Computed values

We ran LAK with a full core hole on r2SCAN geometries on an O atom (of a hydroxyl; neighbours In at 2.23 Å (which has 5 O), In at 2.28 Å (6 O), In at 2.52 Å (6 O); H at 0.974 Å; 0.97 Å from the defect) at interstitial H (charge +1; as a hydroxyl; nearest metals In at 2.4 Å, In at 2.6 Å, Ga at 2.9 Å, In at 3.0 Å and Ga at 3.1 Å) in amorphous form of InGaZnO4 (remark: such values missed their lab check; a learned potential made the glass) and found that its shift in the O K-edge absorption threshold with respect to the same atom without the defect is 1.94 eV and its ΔE_centroid (O K-edge XAS, relative to the same atom without the defect) is 0.69 eV.